{"formula": "Ti2W", "sg": "I4/mmm", "xc": "GGA-PBEsol", "average volume per atom [A^3/atom]": 16.1}
{"formula": "Ta3W2Ru", "sg": "Cmm2, orthorhombic", "xc": "r²SCAN", "average volume per atom [A^3/atom]": 16.5}
{"formula": "AgMn2GaSe4", "sg": "I-42m, tetragonal", "xc": "r²SCAN", "remark": "not the ground state", "average volume per atom [A^3/atom]": 25.2}
{"formula": "LuAlTa2O8", "sg": "P2/m, monoclinic", "xc": "GGA-PBEsol", "average volume per atom [A^3/atom]": 11.5}
{"formula": "Ba3MoO6", "sg": "C2/m, monoclinic", "case": "+1.5% biaxial strain parallel to (001)", "xc": "AM05", "average volume per atom [A^3/atom]": 17.0}
{"formula": "SrYPtGa", "sg": "Amm2, orthorhombic", "xc": "WC", "average volume per atom [A^3/atom]": 25.3}
{"formula": "VPSe", "sg": "Immm, orthorhombic", "xc": "BEEF-vdW", "average volume per atom [A^3/atom]": 15.6}
{"formula": "MgCd2Se3", "sg": "Cmc21, orthorhombic", "case": "+1% biaxial strain parallel to (001)", "xc": "GGA-PBEsol", "average volume per atom [A^3/atom]": 27.7}
{"formula": "Zn2Sn3O8", "sg": "C2/m, monoclinic", "xc": "AM05", "average volume per atom [A^3/atom]": 12.5}
{"formula": "NaGeP", "sg": "P3m1, trigonal", "xc": "LDA", "average volume per atom [A^3/atom]": 20.7}
{"formula": "AgIn", "sg": "P21/m, monoclinic", "xc": "HSE06", "average volume per atom [A^3/atom]": 21.2}
{"formula": "K3LuBr6", "sg": "C2/m, monoclinic", "xc": "TM", "average volume per atom [A^3/atom]": 35.4}